tantalum ruthenium zinc boride (Ta2Ru5ZnB2) (P4/mbm, tetragonal) | r2SCAN | volume: 12.7 Å³ per atom
BaCaBi3 (Pnna) | r2SCAN+rVV10 | quadrupole coupling size (Ca): 1.23 MHz | highest NQR line (Ca): 0.258 MHz
C5H8O5Zn (P2_1/c, monoclinic) | r2SCAN+rVV10 | hole density of states mass: 12 m_e | effective density of valence states at 300 K: 1e+21 per cm³ | distance to the next valence band: 0.00 eV
barium palladium iridium oxide (Ba2PdIr3O12) (R-3m, rhombohedral) | HSE06 | sizes of the largest moments within atomic spheres (Ir): 0.75 μB | sizes of the largest moments within atomic spheres (O): 0.16 μB